DFT results

r2SCAN+U run on K2CoNpO6 (I4/mmm) finished: in-plane (ab) hole effective mass = 1.6 m0
DFT-r2SCAN run on La3Ag3Al8 (Immm) finished: absorptive part of the interband relative permittivity at 0.5 eV = 60, absorptive part of the interband relative permittivity at 0.75 eV = 47, absorptive part of the interband relative permittivity at 1 eV = 47, absorptive part of the interband relative permittivity at 1.25 eV = 35, absorptive part of the interband relative permittivity at 1.5 eV = 36, absorptive part of the interband relative permittivity at 2 eV = 29
r2SCAN+rVV10 run on Sr2C2I (P-1) finished: average QTAIM charge of Sr = 1.45 e, average QTAIM charge of C = -1.01 e, average QTAIM charge of I = -0.87 e
r2SCAN+U shifted to the HSE06 gap run on MnV3(PO4)6 (P1) finished: refractive index in the long-wavelength limit = 2.10, ε∞ = 4.41, index of refraction n for 589 nm light = 2.44, static electronic birefringence = 0.032, Δn at 589 nm = 0.248, direct absorption onset at α = 1 μm⁻¹ = 2.12 eV
r2SCAN+SOC run on YBS3 (P21/c) finished: valence-band spin splitting = 0.00 meV, α (VB spin splitting) = 0.00 eV Å, magnitude of the conduction-band spin splitting = 0.00 meV, linear spin-splitting coefficient of the conduction band = 0.00 eV Å
DFT-r2SCAN run on Ba5CaMg6 (Immm) finished: bare Drude plasma energy = 2.74 eV, lowest bare plasma energy over all polarisations = 2.68 eV, lowest plasmon excitation energy = 8.51 eV, Q_LSP (−ε′/ε″) at 633 nm = 0.24, αs (opaque sample) = 40 %, light transmittance τv of a 10 nm layer = 36 %
r2SCAN+SOC run on C6H5NS4 (P21/c) finished: valence-band spin splitting = 0.00 meV, α (VB spin splitting) = 0.00 eV Å, magnitude of the conduction-band spin splitting = 0.00 meV, linear spin-splitting coefficient of the conduction band = 0.00 eV Å
DFT-r2SCAN run on Nb5Ru (Cmmm) finished: heat of formation = -0.18 eV atom⁻¹